DFT results

Sc₈Se₃S₄ (C2/m, no. 12) was studied in DFT (r2SCAN), where its computed energy gap equals 0.00 eV.

Within hybrid DFT (HSE06), potassium hydrogen selenite (P1̄, no. 2) is found to have a computed energy gap of 5.78 eV.

Within hybrid DFT (HSE06), Mg₃₀NiFeO₃₂ (P4/mmm, no. 123) is found to have a computed energy gap of 3.52 eV.

Within hybrid DFT (HSE06), CaPb₂SnCl₈ (P2/m, no. 10) is found to have a computed energy gap of 3.72 eV.

Na2BiSbSe4 (I-4m2) was studied in hybrid DFT (HSE06), where its computed energy gap equals 0.34 eV.

Within hybrid DFT (HSE06), TlSmTe₂ (R3̄m, no. 166) (remark: 4f levels left out) is found to have a computed energy gap of 0.92 eV.

Within r2SCAN+rVV10, C19H15FO2 (P-1) is found to have a computed energy gap of 2.87 eV.

BaPdIn₂Ge (I4mm, no. 107) was studied in hybrid DFT (HSE06), where its computed energy gap equals 0.00 eV.

Within hybrid DFT (HSE06), CaAgZn2F8 (I-4m2) is found to have a computed energy gap of 2.57 eV.

Within DFT (r2SCAN), La₅Cu₄As₄O₄Cl₂ (I4/mmm, no. 139) is found to have a computed energy gap of 0.00 eV.

Within hybrid DFT (HSE06), LaInTeO₆ (P312, no. 149) is found to have a computed energy gap of 4.68 eV.

Within hybrid DFT (HSE06), SnVTe₄ (C2/m, no. 12) is found to have a computed energy gap of 0.00 eV.

Within hybrid DFT (HSE06), K₄AgAt₃ (Cmmm, no. 65) is found to have a computed energy gap of 2.23 eV.

Within hybrid DFT (HSE06), C₂₂H₂₂MnN₈O₆S₂ (P1̄, no. 2) is found to have a computed energy gap of 2.76 eV.

Within hybrid DFT (HSE06), Na2Sn(BO3)2 (R-3) is found to have a computed energy gap of 5.29 eV.

Cs₂KBi₂Cl₉ (P321, no. 150) was studied in hybrid DFT (HSE06), where its computed energy gap equals 4.10 eV.

Na₃ScSi₂O₇ (Pnma, no. 62) was studied in hybrid DFT (HSE06), where its computed energy gap equals 5.50 eV.

K₅Eu₂Si₄O₁₃F (P2₁/m, no. 11) was studied in DFT (r2SCAN), where its computed energy gap equals 0.54 eV.

Within hybrid DFT (HSE06), ZrRuI6 (P31m) is found to have a computed energy gap of 2.32 eV.

Within r2SCAN+U, Cs₂RbPuBr₆ (P2₁/c, no. 14) is found to have a computed energy gap of 2.03 eV.

Within r2SCAN+rVV10, KTlCu₂Cl₄ (I222, no. 23) is found to have a computed energy gap of 2.70 eV.

Within hybrid DFT (HSE06), lizardite Mg₃Si₂O₅(OH)₄ (P6₃cm, no. 185) is found to have a computed energy gap of 6.28 eV.

Tl₃La₃US₈ (R3̄m, no. 166) was studied in r2SCAN+rVV10, where its computed energy gap equals 0.88 eV.

Cu₃AsSe₄ (Pmn2₁, no. 31) was studied in DFT (r2SCAN), where its computed energy gap equals 0.00 eV. In the lab, Cu3AsSe4 (I-42m) shows a band gap of 0.88 eV (298 K).